Within r2SCAN+rVV10, Sc-substituted wurtzite GaN (41.7% cation-site substitution) ((0001) film at -1% biaxial strain, one quasi-random Ga28Sc20N48 cell) is found to have a V per cation of 24.73 Å³, a ratio of lattice constants c/a of 1.590, a mean wurtzite internal parameter u of 0.3844 and an average biaxial film stress σ<sub>f</sub> (compressive negative) of -2.6 GPa. Within r2SCAN+rVV10, polar orthorhombic (Pca21) Hf0.5Zr0.5O2 with Ga on 6.25% of the cation sites and compensating vacancies on 1.56% of the O sites (stress-free, one quasi-random Hf15Zr15Ga2O63 cell, uniform polarization reversal with the polar and spacer layers swapping roles) is found to have a volume per cation site (TS) of 33.44 Å³ and a theoretical energy gap (at the transition state) of 4.18 eV.